DFT results

compound	symmetry	method	enthalpy of formation [eV per atom]
TiHf3Eu4O12	P4/mmm, no. 123	PBE+U	-3.69